When an O atom (bonded to 2 Ga and 2 Zn; 3.35 Å from the defect) at interstitial H (charge +1; as a hydroxyl; nearest metals Zn at 2.4 Å, Zn at 2.4 Å, Zn at 2.6 Å, Ga at 2.8 Å and Zn at 2.8 Å) in amorphous phase of In-Ga-Zn-O with 1:3:6 cation stoichiometry is calculated with r2SCAN meta-GGA (remark: such values missed their lab check; a learned potential made the glass; includes a lasting rearrangement of the glass), the quadrupole coupling C_Q of ¹⁷O is 2.70 MHz and the field-gradient asymmetry η is 0.68.
When an O atom (bonded to 2 Ga and 2 Zn; 3.52 Å from the defect) at interstitial H (charge -1; as a hydroxyl; nearest metals Ga at 2.3 Å, Ga at 2.4 Å, Ga at 2.6 Å, Zn at 2.7 Å and Ga at 3.1 Å) in amorphous gallium zinc oxide with an atomic Ga:Zn ratio of 5:1 is calculated with HSE06 on r²SCAN geometries (remark: such values missed their lab check; a learned potential made the glass; metals trap two of the electrons), the quadrupole coupling C_Q of ¹⁷O is 3.54 MHz.
When an O atom (bonded to 1 In and 2 Ga; 3.41 Å from the defect) at interstitial H (charge -1; as H on metal; nearest metals Ga at 1.6 Å, Zn at 2.1 Å, In at 2.8 Å, Zn at 3.0 Å and Zn at 3.2 Å) in amorphous phase of In-Ga-Zn-O with 1:2:1 cation stoichiometry is calculated with HSE06 on r²SCAN geometries (remark: such values missed their lab check; a learned potential made the glass; usually not the lowest form at this charge), the quadrupole coupling C_Q of ¹⁷O is 5.88 MHz.
We ran HSE06 on r²SCAN geometries on an O atom (bonded to 3 Ga; 2.79 Å from the defect) at an O vacancy holding one H (charge +1; as H on metal; the missing O was bonded to 3 Ga; nearest metals Ga at 1.7 Å, Ga at 1.9 Å, Ga at 2.2 Å, In at 3.2 Å and Ga at 3.7 Å) in amorphous indium gallium oxide with an atomic In:Ga ratio of 1:2 (remark: such values missed their lab check; a learned potential made the glass; includes a lasting rearrangement of the glass) and found that its quadrupole coupling C_Q of ¹⁷O is 6.81 MHz.
When an O atom (bonded to 2 Ga and 1 Zn at 1.84 to 2.03 Å) in amorphous phase of In-Ga-Zn-O with 2:3:1 cation stoichiometry (undefected host, quenched structure no. 5) is calculated with r2SCAN meta-GGA (remark: such values missed their lab check; a learned potential made the glass), the quadrupole coupling C_Q of ¹⁷O is 6.35 MHz and the field-gradient asymmetry η is 0.26.
We ran r2SCAN meta-GGA on an O atom (bonded to 2 In, 1 Ga and 1 Zn at 1.87 to 2.34 Å) in amorphous phase of In-Ga-Zn-O with 1:4:1 cation stoichiometry (undefected host, quenched structure no. 6) (remark: such values missed their lab check; a learned potential made the glass; the sign means little, as η is near 1) and found that its quadrupole coupling C_Q of ¹⁷O is 2.62 MHz and its field-gradient asymmetry η is 0.90.
We ran r2SCAN meta-GGA on an O atom (bonded to 3 In and 1 Zn; 3.47 Å from the defect) at an O vacancy (charge +2; the missing O was bonded to 3 In and 1 Zn; nearest metals In at 2.0 Å, Zn at 2.2 Å, In at 2.4 Å, In at 2.5 Å and In at 3.5 Å) in amorphous indium zinc oxide with an atomic In:Zn ratio of 1:1 (remark: such values missed their lab check; a learned potential made the glass) and found that its quadrupole coupling C_Q of ¹⁷O is 1.68 MHz and its field-gradient asymmetry η is 0.73.
We ran HSE06 on r²SCAN geometries on an O atom (bonded to 2 In and 1 Ga; 3.26 Å from the defect) (the lower in coupling of 2 such) at two interstitial H from a split H2 (charge 0; as one H on metal and a hydroxyl; the metals nearest to either H are In at 1.9 Å, In at 2.4 Å, Ga at 2.4 Å, In at 2.5 Å and In at 2.9 Å) in amorphous In-Ga oxide (In:Ga = 3:1) (remark: such values missed their lab check; a learned potential made the glass) and found that its quadrupole coupling C_Q of ¹⁷O is 4.21 MHz.
We ran r2SCAN meta-GGA on an O atom (bonded to 1 In and 2 Ga at 1.82 to 2.11 Å) in amorphous phase of In-Ga-Zn-O with 2:1:1 cation stoichiometry (undefected host, quenched structure no. 8) (remark: such values missed their lab check; a learned potential made the glass) and found that its quadrupole coupling C_Q of ¹⁷O is 6.13 MHz and its field-gradient asymmetry η is 0.28.
When an O atom (bonded to 2 Ga and 1 Zn; 3.08 Å from the defect) at interstitial H (charge -1; as H on metal; nearest metals Ga at 1.6 Å, Ga at 2.7 Å, Zn at 2.8 Å, Zn at 3.0 Å and Ga at 3.0 Å) in amorphous Ga-Zn oxide (Ga:Zn = 2:1) is calculated with LAK on r²SCAN geometries (remark: such values missed their lab check; a learned potential made the glass; usually not the lowest form at this charge; includes a lasting rearrangement of the glass), the quadrupole coupling C_Q of ¹⁷O is 4.91 MHz.
We ran HSE06 on r²SCAN geometries on an O atom (bonded to 3 In and 1 Zn; 2.59 Å from the defect) at an O vacancy holding two H (charge 0; as two H on metals; the missing O was bonded to 2 In and 1 Zn; nearest metals Zn at 2.0 Å, In at 2.2 Å, In at 2.5 Å, Zn at 2.7 Å and In at 3.5 Å) in amorphous In-Zn oxide (In:Zn = 5:1) (remark: such values missed their lab check; a learned potential made the glass; includes a lasting rearrangement of the glass; the sign means little, as η is near 1) and found that its quadrupole coupling C_Q of ¹⁷O is -0.80 MHz.
We ran HSE06 on r²SCAN geometries on an O atom (bonded to 2 Ga and 1 Zn; 3.37 Å from the defect) at an O vacancy holding one H (charge +1; as H on metal; the missing O was bonded to 1 Ga and 3 Zn; nearest metals Zn at 1.9 Å, Zn at 1.9 Å, Ga at 2.0 Å, Zn at 2.4 Å and Zn at 3.7 Å) in amorphous Ga-Zn oxide (Ga:Zn = 1:1) (remark: such values missed their lab check; a learned potential made the glass) and found that its quadrupole coupling C_Q of ¹⁷O is 5.05 MHz.
We ran r2SCAN meta-GGA on an O atom (bonded to 2 Ga and 1 Zn; 2.87 Å from the defect) at an O vacancy holding two H (charge 0; as two H on metals; the missing O was bonded to 2 Ga and 2 Zn; nearest metals Zn at 1.9 Å, Ga at 2.0 Å, Ga at 2.1 Å, Zn at 2.4 Å and Zn at 3.4 Å) in amorphous phase of In-Ga-Zn-O with 1:3:2 cation stoichiometry (remark: such values missed their lab check; a learned potential made the glass) and found that its quadrupole coupling C_Q of ¹⁷O is 4.57 MHz and its field-gradient asymmetry η is 0.46.
We ran LAK on r²SCAN geometries on an O atom (bonded to 1 Ga and 2 Zn; 3.72 Å from the defect) at interstitial H (charge -1; as a hydroxyl; nearest metals Ga at 2.5 Å, Zn at 2.6 Å, Zn at 2.6 Å, Zn at 2.9 Å and Ga at 2.9 Å) in amorphous phase of In-Ga-Zn-O with 1:1:4 cation stoichiometry (remark: such values missed their lab check; a learned potential made the glass; it may ionize in a larger cell; metals trap two of the electrons, and in HSE06 such forms are almost never as stable as charge +1) and found that its quadrupole coupling C_Q of ¹⁷O is 3.90 MHz.
We ran HSE06 on r²SCAN geometries on an O atom (bonded to 1 In and 2 Ga; to 2 In and 2 Ga without the defect; 3.63 Å from the defect) at an O vacancy (charge 0; the missing O was bonded to 4 In; nearest metals In at 1.8 Å, In at 1.9 Å, In at 2.3 Å, In at 2.8 Å and Zn at 3.8 Å) in amorphous phase of In-Ga-Zn-O with 3:1:1 cation stoichiometry (remark: such values missed their lab check; a learned potential made the glass; the structure isn't a minimum in HSE06; includes a lasting rearrangement of the glass; the sign means little, as η is near 1) and found that its quadrupole coupling C_Q of ¹⁷O is 3.74 MHz.
When an O atom (bonded to 3 In and 1 Zn; 2.82 Å from the defect) at an O vacancy with one H 2.1 Å away (charge -1; as H on metal; the missing O was bonded to 3 In and 1 Zn; the metals nearest to the vacant site are Zn at 1.7 Å, In at 1.7 Å, In at 2.1 Å, In at 2.6 Å and Zn at 3.6 Å) in amorphous In-Ga-Zn oxide (In:Ga:Zn = 2:1:2) is calculated with r2SCAN meta-GGA (remark: such values missed their lab check; a learned potential made the glass; it may ionize in a larger cell; metals trap two of the electrons, and in HSE06 such forms are almost never as stable as charge +1), the quadrupole coupling C_Q of ¹⁷O is -2.63 MHz and the field-gradient asymmetry η is 0.51.
We ran HSE06 on r²SCAN geometries on an O atom (bonded to 2 In and 2 Zn; 3.63 Å from the defect) at an O vacancy (charge +2; the missing O was bonded to 1 In and 3 Zn; nearest metals Zn at 1.9 Å, Zn at 2.3 Å, In at 2.3 Å, Zn at 2.6 Å and Zn at 2.9 Å) in amorphous indium zinc oxide with an atomic In:Zn ratio of 1:2 (remark: such values missed their lab check; a learned potential made the glass; the sign means little, as η is near 1) and found that its quadrupole coupling C_Q of ¹⁷O is 0.70 MHz.
We ran r2SCAN meta-GGA on an O atom (bonded to 2 In and 2 Zn; 3.48 Å from the defect) at interstitial H (charge +1; as a hydroxyl; nearest metals Zn at 2.6 Å, In at 2.6 Å, In at 2.7 Å, Zn at 2.9 Å and Ga at 3.2 Å) in amorphous InGaZnO₄ quenched at 270 K/ps (remark: such values missed their lab check; a learned potential made the glass; includes a lasting rearrangement of the glass) and found that its quadrupole coupling C_Q of ¹⁷O is 2.95 MHz and its field-gradient asymmetry η is 0.57.
We ran r2SCAN meta-GGA on an O atom (bonded to 1 In and 3 Zn; 2.50 Å from the defect) at interstitial H (charge -1; as a hydroxyl; nearest metals Zn at 2.3 Å, In at 2.5 Å, Zn at 2.6 Å, In at 2.8 Å and In at 2.8 Å) in amorphous phase of In-Ga-Zn-O with 2:1:3 cation stoichiometry (remark: such values missed their lab check; a learned potential made the glass; it may ionize in a larger cell; metals trap two of the electrons, and in HSE06 such forms are almost never as stable as charge +1) and found that its quadrupole coupling C_Q of ¹⁷O is 2.59 MHz and its field-gradient asymmetry η is 0.23.
We ran r2SCAN meta-GGA on an O atom (bonded to 3 In; to 4 In without the defect; 3.61 Å from the defect) at interstitial H (charge -1; as a hydroxyl; nearest metals In at 2.5 Å, In at 2.6 Å, Ga at 2.6 Å, In at 2.6 Å and In at 2.8 Å) in amorphous In-Ga-Zn oxide (In:Ga:Zn = 3:2:1) (remark: such values missed their lab check; a learned potential made the glass; it may ionize in a larger cell; metals trap two of the electrons, and in HSE06 such forms are almost never as stable as charge +1) and found that its quadrupole coupling C_Q of ¹⁷O is 3.91 MHz and its field-gradient asymmetry η is 0.89.
When an O atom (bonded to 3 In and 1 Ga at 1.97 to 2.27 Å) in amorphous indium gallium oxide with an atomic In:Ga ratio of 2:1 (undefected host, quenched structure no. 7) is calculated with r2SCAN meta-GGA (remark: such values missed their lab check; a learned potential made the glass), the quadrupole coupling C_Q of ¹⁷O is 3.35 MHz and the field-gradient asymmetry η is 0.38.
When an O atom (bonded to 3 In and 1 Ga at 2.00 to 2.34 Å) in amorphous In-Ga-Zn oxide (In:Ga:Zn = 10:1:1) (defect-free, quenched sample 6) is calculated with r2SCAN meta-GGA (remark: such values missed their lab check; a learned potential made the glass), the quadrupole coupling C_Q of ¹⁷O is -2.71 MHz and the field-gradient asymmetry η is 0.80.
We ran HSE06 on r²SCAN geometries on an O atom (bonded to 4 Zn; 3.90 Å from the defect) at an O vacancy (charge +2; the missing O was bonded to 1 In and 3 Zn; nearest metals Zn at 2.1 Å, Zn at 2.1 Å, In at 2.5 Å, Zn at 2.8 Å and In at 3.3 Å) in amorphous indium zinc oxide with an atomic In:Zn ratio of 1:3 (remark: such values missed their lab check; a learned potential made the glass) and found that its quadrupole coupling C_Q of ¹⁷O is -2.32 MHz.
When an O atom (bonded to 1 In and 3 Ga; to 1 In and 2 Ga without the defect; 2.96 Å from the defect) at interstitial H (charge -1; as H on metal; nearest metals In at 1.8 Å, In at 2.1 Å, Ga at 2.7 Å, In at 3.2 Å and Ga at 3.4 Å) in amorphous indium gallium oxide with an atomic In:Ga ratio of 1:1 is calculated with HSE06 on r²SCAN geometries (remark: such values missed their lab check; a learned potential made the glass; usually not the lowest form at this charge; includes a lasting rearrangement of the glass), the quadrupole coupling C_Q of ¹⁷O is 1.52 MHz.
When an O atom (bonded to 3 Ga at 1.85 to 1.92 Å) (the lower in coupling of 2 such) in amorphous Ga₂O₃ (undefected host, quenched structure no. 6) is calculated with HSE06 on r²SCAN geometries (remark: such values missed their lab check; a learned potential made the glass), the quadrupole coupling C_Q of ¹⁷O is 5.66 MHz.
When an O atom (bonded to 1 Ga and 3 Zn; 3.58 Å from the defect) at an O vacancy holding two H (charge +2; as one H on metal and a hydroxyl; the missing O was bonded to 2 Ga and 1 Zn; nearest metals Ga at 1.7 Å, Zn at 2.0 Å, Ga at 2.9 Å, Zn at 3.0 Å and Ga at 3.3 Å) in amorphous gallium zinc oxide with an atomic Ga:Zn ratio of 1:5 is calculated with r2SCAN meta-GGA (remark: such values missed their lab check; a learned potential made the glass), the quadrupole coupling C_Q of ¹⁷O is 2.12 MHz and the field-gradient asymmetry η is 0.41.